r2SCAN+rVV10 and r2SCAN predicts that GaPTeSe3 (P1) (remark: signs depend on the cell's orientation) has a piezoelectric stress coefficient (e31) of -0.01 C/m², a piezoelectric stress coefficient (e32) of 0.03 C/m², a piezoelectric stress coefficient (e33) of 0.03 C/m², a piezoelectric stress coefficient (e34) of 0.07 C/m², a piezoelectric stress coefficient (e35) of 0.07 C/m² and a piezoelectric stress coefficient (e36) of -0.07 C/m².

r2SCAN+U and HSE06 predicts that CoMnP2O7 (P1) (remark: signs depend on the cell's orientation) has a piezoelectric stress coefficient (e31) of 0.00 C/m², a piezoelectric stress coefficient (e32) of 0.47 C/m², a piezoelectric stress coefficient (e33) of -0.49 C/m², a piezoelectric stress coefficient (e34) of 0.08 C/m², a piezoelectric stress coefficient (e35) of 0.08 C/m² and a piezoelectric stress coefficient (e36) of 0.13 C/m².

r²SCAN predicts that SrLaTa2O3N3 (P1) (remark: signs depend on the cell's orientation) has a piezoelectric stress coefficient (e11) of 0.02 C/m², a piezoelectric stress coefficient (e12) of -0.91 C/m², a piezoelectric stress coefficient (e13) of -2.46 C/m², a piezoelectric stress coefficient (e14) of 0.75 C/m², a piezoelectric stress coefficient (e15) of 2.06 C/m² and a piezoelectric stress coefficient (e16) of 1.13 C/m².

r2SCAN and HSE06 gives Er3NiGaS7 (P6_3) (remark: signs depend on the cell's orientation) a piezoelectric stress coefficient (e14) of 0.03 C/m², a piezoelectric stress coefficient (e15) of 0.15 C/m², a piezoelectric stress coefficient (e31) of -0.06 C/m² and a piezoelectric stress coefficient (e33) of -0.85 C/m².

r²SCAN predicts that CsPO2N2H4 (P4_32_12) (remark: signs depend on the cell's orientation) has a piezoelectric stress coefficient (e14) of -0.03 C/m².

r²SCAN gives SrCu2GeSe4 (Ama2) (remark: signs depend on the cell's orientation) a piezoelectric stress coefficient (e15) of 0.07 C/m², a piezoelectric stress coefficient (e24) of -0.03 C/m², a piezoelectric stress coefficient (e31) of 0.23 C/m², a piezoelectric stress coefficient (e32) of -0.26 C/m² and a piezoelectric stress coefficient (e33) of -0.04 C/m².

r²SCAN gives YAl2N3 (Cmc2_1) (remark: signs depend on the cell's orientation) a piezoelectric stress coefficient (e15) of 0.53 C/m², a piezoelectric stress coefficient (e24) of 0.37 C/m², a piezoelectric stress coefficient (e31) of 0.97 C/m², a piezoelectric stress coefficient (e32) of 0.72 C/m² and a piezoelectric stress coefficient (e33) of -1.65 C/m².

r2SCAN and HSE06 predicts that Y3RuO7 (Amm2) (remark: signs depend on the cell's orientation) has a piezoelectric stress coefficient (e15) of 0.11 C/m², a piezoelectric stress coefficient (e24) of -0.09 C/m², a piezoelectric stress coefficient (e31) of 0.87 C/m², a piezoelectric stress coefficient (e32) of -0.83 C/m² and a piezoelectric stress coefficient (e33) of -3.28 C/m².

r2SCAN and HSE06 predicts that Co(IO3)2 (P2_1) (remark: signs depend on the cell's orientation) has a piezoelectric stress coefficient (e14) of -0.14 C/m², a piezoelectric stress coefficient (e16) of -0.71 C/m², a piezoelectric stress coefficient (e21) of -0.80 C/m², a piezoelectric stress coefficient (e22) of -1.09 C/m², a piezoelectric stress coefficient (e23) of -0.89 C/m² and a piezoelectric stress coefficient (e25) of -0.05 C/m².

r²SCAN gives Sr2(NO3)(OH)3 (P-62m) (remark: signs depend on the cell's orientation) a piezoelectric stress coefficient (e11) of -0.24 C/m².

r2SCAN+U and HSE06 predicts that Sr3Cr2HfO9 (C2) (remark: signs depend on the cell's orientation) has a piezoelectric stress coefficient (e14) of 0.30 C/m², a piezoelectric stress coefficient (e16) of -0.35 C/m², a piezoelectric stress coefficient (e21) of -0.25 C/m², a piezoelectric stress coefficient (e22) of -1.07 C/m², a piezoelectric stress coefficient (e23) of -0.07 C/m² and a piezoelectric stress coefficient (e25) of 0.31 C/m².

r²SCAN gives MgCdGe2P4 (I-4) (remark: signs depend on the cell's orientation) a piezoelectric stress coefficient (e14) of 0.11 C/m², a piezoelectric stress coefficient (e15) of 0.04 C/m², a piezoelectric stress coefficient (e31) of 0.06 C/m² and a piezoelectric stress coefficient (e36) of 0.07 C/m².

r2SCAN+rVV10 and r2SCAN gives Ag2GeTeS2 (Imm2) (remark: signs depend on the cell's orientation) a piezoelectric stress coefficient (e15) of -0.09 C/m², a piezoelectric stress coefficient (e24) of 0.32 C/m², a piezoelectric stress coefficient (e31) of -0.20 C/m², a piezoelectric stress coefficient (e32) of 0.32 C/m² and a piezoelectric stress coefficient (e33) of 0.14 C/m².

r2SCAN and HSE06 predicts that Gd3Y13O24 (P1) (remark: signs depend on the cell's orientation) has a piezoelectric stress coefficient (e31) of -0.02 C/m², a piezoelectric stress coefficient (e32) of -0.02 C/m², a piezoelectric stress coefficient (e33) of -0.03 C/m², a piezoelectric stress coefficient (e34) of 0.01 C/m², a piezoelectric stress coefficient (e35) of 0.00 C/m² and a piezoelectric stress coefficient (e36) of 0.00 C/m².

r2SCAN+U and HSE06 gives CuFeV4O12 (C2) (remark: signs depend on the cell's orientation) a piezoelectric stress coefficient (e14) of 0.08 C/m², a piezoelectric stress coefficient (e16) of -0.10 C/m², a piezoelectric stress coefficient (e21) of 0.18 C/m², a piezoelectric stress coefficient (e22) of -0.23 C/m², a piezoelectric stress coefficient (e23) of -0.01 C/m² and a piezoelectric stress coefficient (e25) of 0.01 C/m².

r2SCAN+U and HSE06 predicts that Mg2MnSnO6 (R3) (remark: signs depend on the cell's orientation) has a piezoelectric stress coefficient (e11) of -0.29 C/m², a piezoelectric stress coefficient (e14) of -0.04 C/m², a piezoelectric stress coefficient (e15) of 0.25 C/m², a piezoelectric stress coefficient (e22) of 0.09 C/m², a piezoelectric stress coefficient (e31) of -0.32 C/m² and a piezoelectric stress coefficient (e33) of 0.39 C/m².

r2SCAN+rVV10 and r2SCAN predicts that GaGeSbSe (P3m1) (remark: signs depend on the cell's orientation) has a piezoelectric stress coefficient (e15) of 0.02 C/m², a piezoelectric stress coefficient (e22) of 0.28 C/m², a piezoelectric stress coefficient (e31) of 0.23 C/m² and a piezoelectric stress coefficient (e33) of -0.16 C/m².

r2SCAN+U and HSE06 gives CeB4O6(OH)2Cl (Cc) (remark: signs depend on the cell's orientation) a piezoelectric stress coefficient (e31) of -0.03 C/m², a piezoelectric stress coefficient (e32) of -0.12 C/m², a piezoelectric stress coefficient (e33) of 0.15 C/m² and a piezoelectric stress coefficient (e35) of -0.03 C/m².

r2SCAN+U gives Bi3CoO7 (Ama2) (remark: signs depend on the cell's orientation) a piezoelectric stress coefficient (e15) of 0.51 C/m², a piezoelectric stress coefficient (e24) of 0.42 C/m², a piezoelectric stress coefficient (e31) of 0.26 C/m², a piezoelectric stress coefficient (e32) of 0.55 C/m² and a piezoelectric stress coefficient (e33) of 0.31 C/m².

r²SCAN predicts that Sc11Nb3O24 (P1) (remark: signs depend on the cell's orientation) has a piezoelectric stress coefficient (e11) of -0.05 C/m², a piezoelectric stress coefficient (e12) of 0.16 C/m², a piezoelectric stress coefficient (e13) of 0.18 C/m², a piezoelectric stress coefficient (e14) of -0.27 C/m², a piezoelectric stress coefficient (e15) of -0.02 C/m² and a piezoelectric stress coefficient (e16) of 0.09 C/m².

r2SCAN+U and HSE06 gives Nb4VO12 (P1) (remark: signs depend on the cell's orientation) a piezoelectric stress coefficient (e21) of -1.54 C/m², a piezoelectric stress coefficient (e22) of -2.63 C/m², a piezoelectric stress coefficient (e23) of 0.53 C/m², a piezoelectric stress coefficient (e24) of -0.05 C/m², a piezoelectric stress coefficient (e25) of 0.16 C/m² and a piezoelectric stress coefficient (e26) of -0.04 C/m².

r²SCAN predicts that Zn4V2O9 (P2_1) (remark: signs depend on the cell's orientation) has a piezoelectric stress coefficient (e14) of -0.07 C/m², a piezoelectric stress coefficient (e16) of 0.16 C/m², a piezoelectric stress coefficient (e21) of 0.20 C/m², a piezoelectric stress coefficient (e22) of 0.31 C/m², a piezoelectric stress coefficient (e23) of 0.19 C/m² and a piezoelectric stress coefficient (e25) of -0.45 C/m².

r2SCAN+rVV10 and r2SCAN gives Cu2BeSnTe4 (I-4) (remark: signs depend on the cell's orientation) a piezoelectric stress coefficient (e14) of 0.02 C/m², a piezoelectric stress coefficient (e15) of -0.06 C/m², a piezoelectric stress coefficient (e31) of -0.02 C/m² and a piezoelectric stress coefficient (e36) of -0.09 C/m².

r²SCAN gives CdBeSe2 (Cm) (remark: signs depend on the cell's orientation) a piezoelectric stress coefficient (e31) of -0.03 C/m², a piezoelectric stress coefficient (e32) of -0.03 C/m², a piezoelectric stress coefficient (e33) of 0.01 C/m² and a piezoelectric stress coefficient (e35) of -0.07 C/m².